formula, symmetry, theory, remark, result
CaCu(CO3)2, "P-1, #2", HSE06, -, computed E_g^dir 4.09 eV
LaYO2(O2), "Cm, #8", HSE06, -, computed E_g^dir 5.60 eV; bandgap calculated with spin–orbit coupling (SOC) 5.52 eV
Ag2MgGeSe4, "I-4, #82", HSE06, -, computed E_g^dir 1.58 eV; bandgap calculated with spin–orbit coupling (SOC) 1.54 eV
francium cerium sulfide FrCeS2, "P6_3/mmc, #194", HSE06, -, computed E_g^dir 2.86 eV
(HCl)2(SeCl4), "C2/c, #15", HSE06, -, computed E_g^dir 3.85 eV; bandgap calculated with spin–orbit coupling (SOC) 3.73 eV
calcium ruthenium fluoride CaRuF5, "P2_1/c, #14", HSE06, -, computed E_g^dir 2.84 eV
potassium thallium zinc chloride KTlZn2Cl8, "C2/m, #12", HSE06, -, computed E_g^dir 2.83 eV; bandgap calculated with spin–orbit coupling (SOC) 2.79 eV; computed minimum direct band gap with spin-orbit coupling 2.82 eV
sodium magnesium indium chloride NaMgInCl6, "P-31c, #163", HSE06, -, computed E_g^dir 5.20 eV; bandgap calculated with spin–orbit coupling (SOC) 5.20 eV
Cu2InAlTe4, I-42m, HSE06, -, computed E_g^dir 1.21 eV; bandgap calculated with spin–orbit coupling (SOC) 0.97 eV; computed minimum direct band gap with spin-orbit coupling 0.97 eV
RbHBrF, "Cm, #8", HSE06, -, computed E_g^dir 5.89 eV; bandgap calculated with spin–orbit coupling (SOC) 5.77 eV; computed minimum direct band gap with spin-orbit coupling 5.77 eV
A-site-ordered perovskite SrCu3Sn4O12, -, HSE06, -, computed E_g^dir 3.08 eV; bandgap calculated with spin–orbit coupling (SOC) 3.08 eV
monoclinic CaFeO3, -, HSE06, -, computed E_g^dir 0.68 eV
NaBa3Sm3Si6O20, Ama2, r2SCAN, 4f levels left out, computed E_g^dir 5.39 eV
Fe2P-type BaCl2, -, HSE06, -, computed E_g^dir 5.84 eV; bandgap calculated with spin–orbit coupling (SOC) 5.78 eV
Fe10O9F11, "P1, #1", HSE06, -, computed E_g^dir 1.74 eV
Na2TlCeI6, R3, HSE06, -, computed E_g^dir 3.88 eV
Sr2DyRuO6, P21/c, HSE06, 4f levels left out, computed E_g^dir 2.55 eV
HgN2F2, "C2/m, #12", HSE06, -, computed E_g^dir 3.88 eV; bandgap calculated with spin–orbit coupling (SOC) 3.63 eV; computed minimum direct band gap with spin-orbit coupling 3.63 eV
K4MgZnSn2, C2/m, HSE06, -, computed E_g^dir 0.88 eV; bandgap calculated with spin–orbit coupling (SOC) 0.54 eV; computed minimum direct band gap with spin-orbit coupling 0.89 eV
lithium ytterbium arsenide LiYbAs, "Pnma, #62", HSE06, -, computed E_g^dir 1.05 eV; bandgap calculated with spin–orbit coupling (SOC) 0.76 eV; computed minimum direct band gap with spin-orbit coupling 0.76 eV
potassium praseodymium neptunium oxide K2PrNpO6, "Fm-3m, #225", HSE06, 4f levels left out, computed E_g^dir 3.20 eV; bandgap calculated with spin–orbit coupling (SOC) 2.79 eV; computed minimum direct band gap with spin-orbit coupling 2.80 eV
Rb2YP2S7, "C2, #5", HSE06, -, computed E_g^dir 3.26 eV; bandgap calculated with spin–orbit coupling (SOC) 3.25 eV
barium manganese sulfide Ba2Mn2S5, "C2/m, #12", r2SCAN, -, computed E_g^dir 0.58 eV
rubidium cadmium bromide Rb3Cd2Br7, "I4/mmm, #139", HSE06, -, computed E_g^dir 3.20 eV; bandgap calculated with spin–orbit coupling (SOC) 2.66 eV; computed minimum direct band gap with spin-orbit coupling 3.02 eV
sodium calcium neptunium chloride Na2CaNpCl8, "P2/m, #10", HSE06, -, computed E_g^dir 3.10 eV
bismuth zirconium iridium oxide BiZrIrO6, "P-31c, #163", HSE06, -, computed E_g^dir 0.75 eV
rubidium holmium thulium sulfide Rb2HoTmS4, "P2/m, #10", HSE06, 4f levels left out, computed E_g^dir 3.22 eV
cesium thallium telluride Cs3TlTe4, "Immm, #71", HSE06, -, computed E_g^dir 0.83 eV; bandgap calculated with spin–orbit coupling (SOC) 0.56 eV; computed minimum direct band gap with spin-orbit coupling 0.68 eV
GeH2I2, "C2/m, #12", HSE06, -, computed E_g^dir 3.16 eV; bandgap calculated with spin–orbit coupling (SOC) 2.64 eV; computed minimum direct band gap with spin-orbit coupling 2.95 eV
NiNF, P-3m1, HSE06, -, computed E_g^dir 2.29 eV
cesium rubidium mercury antimonide Cs2Rb2HgSb2, "R-3m, #166", r²SCAN+rVV10, -, computed E_g^dir 1.29 eV; bandgap calculated with spin–orbit coupling (SOC) 1.13 eV
PrPmO2(O2), "Cm, #8", HSE06, 4f levels left out, computed E_g^dir 5.47 eV